Calculated properties

Crystal; Symmetry; Method; Result
GdDySe2I2; Pmm2; r2SCAN+rVV10 shifted to the HSE06 gap; "refractive index in the long-wavelength limit 2.29; electronic dielectric constant 5.23; n(589 nm) 2.43; long-wavelength birefringence 0.102; refractive-index anisotropy at 589 nm 0.150; Abbe number Vd 11"
Na3Tm2BiTe6; No. 12; r2SCAN+rVV10 shifted to the HSE06 gap; "refractive index in the long-wavelength limit 2.85; electronic dielectric constant 8.12; n(589 nm) 3.26; long-wavelength birefringence 0.208; refractive-index anisotropy at 589 nm 0.347; Abbe number Vd 4.9"
BaCuCoF6; No. 5; r2SCAN+U shifted to the HSE06 gap; "refractive index in the long-wavelength limit 1.49; electronic dielectric constant 2.22; n(589 nm) 1.50; long-wavelength birefringence 0.035; refractive-index anisotropy at 589 nm 0.040; Abbe number Vd 48"
TiTaMoO6; P-31c; r2SCAN+U shifted to the HSE06 gap; "refractive index in the long-wavelength limit 2.41; electronic dielectric constant 5.79; n(589 nm) 2.60; long-wavelength birefringence 0.147; refractive-index anisotropy at 589 nm 0.175; lowest photon energy with direct absorption coefficient α_dir ≥ 1 μm⁻¹ 2.45 eV"
InSnVF6; No. 1; r2SCAN+U+rVV10 shifted to the HSE06 gap; "refractive index in the long-wavelength limit 1.80; electronic dielectric constant 3.26; n(589 nm) 1.85; long-wavelength birefringence 0.073; refractive-index anisotropy at 589 nm 0.082; Abbe number Vd 21"
Ba2AlAmO5; No. 4; r2SCAN shifted to the HSE06 gap; "refractive index in the long-wavelength limit 2.01; electronic dielectric constant 4.05; n(589 nm) 2.19; long-wavelength birefringence 0.245; refractive-index anisotropy at 589 nm 0.447; lowest photon energy with direct absorption coefficient α_dir ≥ 1 μm⁻¹ 2.72 eV"
DyMn2O5; No. 55; r2SCAN+U shifted to the HSE06 gap; "refractive index in the long-wavelength limit 2.26; electronic dielectric constant 5.10; n(589 nm) 2.36; long-wavelength birefringence 0.170; refractive-index anisotropy at 589 nm 0.184; Abbe number Vd 17"
CaNbF6; C2; r2SCAN shifted to the HSE06 gap; "refractive index in the long-wavelength limit 1.49; electronic dielectric constant 2.23; n(589 nm) 1.52; long-wavelength birefringence 0.019; refractive-index anisotropy at 589 nm 0.021; lowest photon energy with direct absorption coefficient α_dir ≥ 1 μm⁻¹ 2.39 eV"
C14H11F2N3S; P-1; r2SCAN+rVV10 shifted to the HSE06 gap; "refractive index in the long-wavelength limit 1.79; electronic dielectric constant 3.22; n(589 nm) 1.84; long-wavelength birefringence 0.278; refractive-index anisotropy at 589 nm 0.318; Abbe number Vd 21"
Dy5C2Br9; P21/c; r2SCAN+rVV10 shifted to the HSE06 gap; "refractive index in the long-wavelength limit 2.21; electronic dielectric constant 4.89; n(589 nm) 2.29; long-wavelength birefringence 0.077; refractive-index anisotropy at 589 nm 0.099; lowest photon energy with direct absorption coefficient α_dir ≥ 1 μm⁻¹ 1.78 eV"
Rb3Sc2TiTe6; No. 12; r2SCAN+rVV10 shifted to the HSE06 gap; "refractive index in the long-wavelength limit 2.63; electronic dielectric constant 6.93; n(589 nm) 3.10; long-wavelength birefringence 0.284; refractive-index anisotropy at 589 nm 0.635; lowest photon energy with direct absorption coefficient α_dir ≥ 1 μm⁻¹ 1.87 eV"
KPbTiCl6; No. 9; r2SCAN+U+rVV10 shifted to the HSE06 gap; "refractive index in the long-wavelength limit 1.92; electronic dielectric constant 3.68; n(589 nm) 1.97; long-wavelength birefringence 0.077; refractive-index anisotropy at 589 nm 0.090; Abbe number Vd 21"